r²SCAN+rVV10 on rev-vdW-DF2 geometries predicts that an ordered monolayer of the alkene C13H27N (Si-H* + R-CH=CH2 → Si-CH2CH2R*, R = 11-aminoundecyl) on H–Si(111) (one H on each surface Si) (2-molecule cell, 5.21 molecules/nm²) (remark: not checked against measurements) has a reaction energy per molecule relative to the uncoated surface and gas-phase molecules (negative = favorable) of -1.98 eV. rev-vdW-DF2 predicts that an ordered monolayer of the phosphonic acid C6H6F9O3P (R-PO(OH)2 → RPO3H* + H*, R = 1H,1H,2H,2H-perfluorohexyl, H* on a surface anion) on ZrO2(-111) (monoclinic, clean surface) (3-molecule cell, 3.38 molecules/nm²) (remark: not checked against measurements) has a reaction energy per molecule relative to the uncoated surface and gas-phase molecules (negative = favorable) of -3.39 eV and an area-normalised energy of reaction between the uncoated substrate and the vapour (negative when exothermic) of -11.5 eV/nm². r²SCAN+rVV10 on rev-vdW-DF2 geometries predicts that an ordered monolayer of the sulfonic acid C18H38O3S (R-SO3H → RSO3* + ½ H2, R = octadecyl) on pristine (111) facet of Al (1-molecule cell, 4.84 molecules/nm²) (remark: not checked against measurements; a thicker slab binds a little more weakly) has a reaction energy per molecule relative to the uncoated surface and gas-phase molecules (negative = favorable) of -3.50 eV. BEEF-vdW on rev-vdW-DF2 geometries gives an ordered monolayer of the thiol C6HF5S (R-SH → RS* + ½ H2, R = pentafluorophenyl) on pristine (110) facet of Mo (2-molecule cell, 4.09 molecules/nm²) (remark: not checked against measurements) a reaction energy per molecule relative to the uncoated surface and gas-phase molecules (negative = favorable) of -2.41 eV and a bare-substrate work function of 4.80 eV. rev-vdW-DF2 predicts that an ordered monolayer of the phosphonic acid C18H39O3P (R-PO(OH)2 → RPO3* + H2, R = octadecyl) on pristine (111) facet of Ag (1-molecule cell, 3.47 molecules/nm²) (remark: not checked against measurements) has a reaction energy per molecule relative to the uncoated surface and gas-phase molecules (negative = favorable) of -1.29 eV, an area-normalised energy of reaction between the uncoated substrate and the vapour (negative when exothermic) of -4.5 eV/nm² and a bare-substrate work function of 4.76 eV. r²SCAN+rVV10 on rev-vdW-DF2 geometries gives an ordered monolayer of the carboxylic acid C12H24O3 (R-COOH → RCOO* + ½ H2, R = 11-hydroxyundecyl) on pristine (0001) facet of Co (1-molecule cell, 3.81 molecules/nm²) (remark: not checked against measurements) a reaction energy per molecule relative to the uncoated surface and gas-phase molecules (negative = favorable) of -1.99 eV and a bare-substrate work function of 5.12 eV. optB88-vdW on rev-vdW-DF2 geometries predicts that an ordered monolayer of the phosphonic acid C12H24F3O3P (R-PO(OH)2 → RPO3H* + ½ H2, R = 12,12,12-trifluorododecyl) on pristine (111) facet of Au (2-molecule cell, 3.92 molecules/nm²) (remark: not checked against measurements; without the herringbone reconstruction) has a reaction energy per molecule relative to the uncoated surface and gas-phase molecules (negative = favorable) of -1.91 eV. rev-vdW-DF2 predicts that an ordered monolayer of the sulfonic acid C8H18O3S (R-SO3H → RSO3* + H*, R = octyl, H* on a surface anion) on bare tetragonal SrTiO3(001), TiO2-ended (1-molecule cell, 3.3 molecules/nm²) (remark: not checked against measurements) has a reaction energy per molecule relative to the uncoated surface and gas-phase molecules (negative = favorable) of -3.28 eV and an area-normalised energy of reaction between the uncoated substrate and the vapour (negative when exothermic) of -10.8 eV/nm². BEEF-vdW on rev-vdW-DF2 geometries predicts that an ordered monolayer of the silanetriol C18H40O3Si (O-H* + R-Si(OH)3 → O-Si(OH)2R* + H2O, R = octadecyl) on hydroxylated monoclinic HfO2 (001) with a bridging OH coverage of 7.6 per nm² (1-molecule cell, 3.79 molecules/nm²) (remark: not checked against measurements; the silanes aren't cross-linked) has a reaction energy per molecule relative to the uncoated surface and gas-phase molecules (negative = favorable) of -1.69 eV. optB88-vdW on rev-vdW-DF2 geometries gives an ordered monolayer of the thiol C18H38S (R-SH → RS* + H*, R = octadecyl, H* on a surface anion) on bare RuO2(110) (2.55 molecules per nm², 1 per cell) (remark: not checked against measurements; r2SCAN+rVV10's magnetism here may be an artefact; without spin, though the layer may be magnetic) a reaction energy per molecule relative to the uncoated surface and gas-phase molecules (negative = favorable) of -4.39 eV. optB88-vdW on rev-vdW-DF2 geometries gives an ordered monolayer of the thiol C11H24S (R-SH → RS* + H*, R = undecyl, H* on a surface anion) on bare rutile TiO2(110) (5.23 molecules per nm², 2 per cell) (remark: not checked against measurements; sensitive to the slab's thickness; not every molecule is bonded to the surface; protons moved, so the layer isn't quite the equation's product) a reaction energy per molecule relative to the uncoated surface and gas-phase molecules (negative = favorable) of -1.93 eV. r²SCAN+rVV10 on rev-vdW-DF2 geometries predicts that an ordered monolayer of the sulfonic acid C8H18O3S (R-SO3H → RSO3* + H*, R = octyl, H* on a surface anion) on adsorbate-free GaN(10-10) (2-molecule cell, 2.43 molecules/nm²) (remark: not checked against measurements) has a reaction energy per molecule relative to the uncoated surface and gas-phase molecules (negative = favorable) of -4.64 eV. r²SCAN+rVV10 on rev-vdW-DF2 geometries gives an ordered monolayer of the carboxylic acid C12H24O3 (R-COOH → RCOO* + ½ H2, R = 11-hydroxyundecyl) on bare TiN(100) (3.74 molecules per nm², 1 per cell) (remark: not checked against measurements) a reaction energy per molecule relative to the uncoated surface and gas-phase molecules (negative = favorable) of -3.50 eV and a bare-substrate work function of 2.80 eV. rev-vdW-DF2 predicts that an ordered monolayer of the phosphonic acid C11H26NO3P (R-PO(OH)2 → RPO3H* + H*, R = 11-aminoundecyl, H* on a surface anion) on bare α-Al2O3(0001) (3.41 molecules per nm², 2 per cell) (remark: not checked against measurements; protons moved, so the layer isn't quite the equation's product; includes a rearrangement of the surface) has a reaction energy per molecule relative to the uncoated surface and gas-phase molecules (negative = favorable) of -4.44 eV and an area-normalised energy of reaction between the uncoated substrate and the vapour (negative when exothermic) of -15.1 eV/nm². r²SCAN+rVV10 on rev-vdW-DF2 geometries predicts that an ordered monolayer of the sulfonic acid C18H38O3S (R-SO3H → RSO3* + H*, R = octadecyl, H* on a surface anion) on bare rutile SnO2(110) (2-molecule cell, 3.11 molecules/nm²) (remark: not checked against measurements; sensitive to the slab's thickness) has a reaction energy per molecule relative to the uncoated surface and gas-phase molecules (negative = favorable) of -4.47 eV. rev-vdW-DF2 predicts that an ordered monolayer of the amine C8H19N (R-NH2 → RNH2*, R = octyl) on pristine (110) facet of Cu (1-molecule cell, 5.58 molecules/nm²) (remark: not checked against measurements; a thicker slab binds a little more weakly) has a reaction energy per molecule relative to the uncoated surface and gas-phase molecules (negative = favorable) of -1.30 eV and an area-normalised energy of reaction between the uncoated substrate and the vapour (negative when exothermic) of -7.3 eV/nm². rev-vdW-DF2 predicts that an ordered monolayer of the phosphonic acid C6H2F5O3P (R-PO(OH)2 → RPO3H* + H*, R = pentafluorophenyl, H* on a surface anion) on wurtzite ZnO, clean (10-10) surface (1-molecule cell, 2.98 molecules/nm²) (remark: not checked against measurements) has a reaction energy per molecule relative to the uncoated surface and gas-phase molecules (negative = favorable) of -3.56 eV and an area-normalised energy of reaction between the uncoated substrate and the vapour (negative when exothermic) of -10.6 eV/nm². optB88-vdW on rev-vdW-DF2 geometries predicts that an ordered monolayer of the carboxylic acid C13H26O2 (R-COOH → RCOO* + ½ H2, R = dodecyl) on bare CoSi2(111), ending in a Si-Co-Si trilayer (4.1 molecules per nm², 2 per cell) (remark: not checked against measurements) has a reaction energy per molecule relative to the uncoated surface and gas-phase molecules (negative = favorable) of -2.54 eV. rev-vdW-DF2 predicts that an ordered monolayer of the thiol C6H5F9S (R-SH → RS* + ½ H2, R = 1H,1H,2H,2H-perfluorohexyl) on pristine (0001) facet of Ru (1-molecule cell, 2.27 molecules/nm²) (remark: not checked against measurements) has a reaction energy per molecule relative to the uncoated surface and gas-phase molecules (negative = favorable) of -2.59 eV, an area-normalised energy of reaction between the uncoated substrate and the vapour (negative when exothermic) of -5.9 eV/nm² and a bare-substrate work function of 5.38 eV. optB88-vdW on rev-vdW-DF2 geometries gives an ordered monolayer of the alcohol C4H10O (R-OH → RO* + ½ H2, R = butyl) on pristine (111) facet of Ir (1-molecule cell, 5.24 molecules/nm²) (remark: not checked against measurements; a thicker slab probably binds a little more strongly) a reaction energy per molecule relative to the uncoated surface and gas-phase molecules (negative = favorable) of -0.45 eV. rev-vdW-DF2 predicts that an ordered monolayer of C6H6O (R-OH → RO* + H*, R = phenyl, H* on a surface anion) on adsorbate-free MgO(100) (2-molecule cell, 3.79 molecules/nm²) (remark: not checked against measurements; protons moved, so the layer isn't quite the equation's product) has a reaction energy per molecule relative to the uncoated surface and gas-phase molecules (negative = favorable) of -1.13 eV and an area-normalised energy of reaction between the uncoated substrate and the vapour (negative when exothermic) of -4.3 eV/nm². optB88-vdW on rev-vdW-DF2 geometries predicts that an ordered monolayer of the sulfonic acid C12H26O3S (R-SO3H → RSO3* + H*, R = dodecyl, H* on a surface anion) on bare hexagonal La2O3(0001) (2-molecule cell, 3.74 molecules/nm²) (remark: not checked against measurements; includes a rearrangement of the surface) has a reaction energy per molecule relative to the uncoated surface and gas-phase molecules (negative = favorable) of -4.26 eV. r²SCAN+rVV10 on rev-vdW-DF2 geometries gives an ordered monolayer of the alkene C12H7F17 (Ge-H* + R-CH=CH2 → Ge-CH2CH2R*, R = 1H,1H,2H,2H-perfluorodecyl) on Ge(111), with one H on each top Ge atom (2.41 molecules per nm², 1 per cell) (remark: not checked against measurements) a reaction energy per molecule relative to the uncoated surface and gas-phase molecules (negative = favorable) of -2.06 eV. optB88-vdW on rev-vdW-DF2 geometries gives an ordered monolayer of the carboxylic acid C19H38O2 (R-COOH → RCOO* + ½ H2, R = octadecyl) on pristine (111) facet of Pt (1-molecule cell, 5 molecules/nm²) (remark: not checked against measurements) a reaction energy per molecule relative to the uncoated surface and gas-phase molecules (negative = favorable) of -2.33 eV.